DFT results

an O vacancy in amorphous In-Ga-Zn oxide (In:Ga:Zn = 2:1:2) (161-atom sample no. 1) was studied in HSE06 (remark: a learned potential made the glass; not checked against measurements; corrected for the glass's own relaxation), where its Em (long-range, from the deepest site), q = +2 equals 1.60 eV.
Within HSE06 (relaxed in HSE06), interstitial H in amorphous In-Ga-Zn oxide (In:Ga:Zn = 2:1:3) (162-atom sample no. 1) (remark: a learned potential made the glass; the activation energy is too high, to judge by measurements) is found to have an Em (long-range, from the deepest site), q = +1 of 1.35 eV.